| Formula | Symmetry | Theory | E_form [eV/atom] |
|---|---|---|---|
| tetragonal Ba₃CaAu₂Bi₂ | P4₂/mcm, #132 | r²SCAN+rVV10 | -0.98 |